First-principles data

(102) AgZn₂AlS₄ surface [I-42m]
functional: DFT (r2SCAN)
ionization energy: 6.1 eV

(01-11) ZnBe₂N₂ surface [P-3m1]
functional: DFT (r2SCAN)
ionization energy: 4.0 eV

(100) NaSr₃SiS₃ surface [I-43m]
functional: DFT (r2SCAN)
ionization energy: 3.7 eV

(100) SiAs₂Se₄ surface [P4₂/m]
functional: r2SCAN+rVV10
ionization energy: 5.1 eV

(100) Mg₅Bi₂Te₂ surface [P-4m2]
functional: r2SCAN+rVV10
ionization energy: 4.8 eV

(101) Li₆WN₄ surface [P4₂/nmc]
functional: DFT (r2SCAN)
ionization energy: 4.4 eV

(100) ScGaO₃ surface [C2/m]
functional: r2SCAN+rVV10
ionization energy: 6.7 eV

PtTiS4 [P4122], (110) surface
functional: r2SCAN+rVV10
ionization energy: 5.9 eV

(121) ordered Mg₀.₅Cd₀.₅HfN₂ surface [P2/c]
functional: DFT (r2SCAN)
ionization energy: 4.3 eV

Bi10PdO9Br10 [P-4], (001) surface
functional: r2SCAN+rVV10
ionization energy: 6.0 eV

(110) 3C-SiC surface [F-43m]
functional: r2SCAN+rVV10
ionization energy: 5.7 eV
observed: SiC (cubic, F-43m): ionisation energy 7 eV (photoemission threshold)

Li7AlNb2O10 [P-1], (01-1) surface
functional: DFT (r2SCAN)
ionization energy: 5.9 eV

(001) LiBa₂B₅O₁₀ surface [P2₁/m]
functional: DFT (r2SCAN)
ionization energy: 5.9 eV

(001) Cs₄ZnSe₄ surface [P2₁/m]
functional: r2SCAN+rVV10
ionization energy: 2.5 eV

(10-1) RhSnCl₅ surface [P2₁]
functional: DFT (r2SCAN)
ionization energy: 7.1 eV

(100) Be₂PCl surface [Pna2₁]
functional: DFT (r2SCAN)
ionization energy: 6.0 eV